formula & symmetry & theory & mean atomic volume [A^3/atom] \\
\hline
TiNbRu2 & No. 123 & MACE-MPA-0 (machine-learned potential) & 15.3 \\